crystal & space group & method & mean energy of a set of vacancies [eV] \\
\hline
AlTiNi$_2$ & Fm-3m, no. 225 & r²SCAN & 1.48 \\
γ''-Ni$_3$Nb & I4/mmm, no. 139 & r²SCAN & 1.73 \\